Calculated properties

* rhombohedral Cd3ZnTeSe3 in R3m: HSE06 (remark: doubtful: it includes the strain energy of another functional's geometry) enthalpy of mixing ΔH_mix from the P-43m end members Cd3ZnSe4 and Cd3ZnTe4 12.85 meV atom⁻¹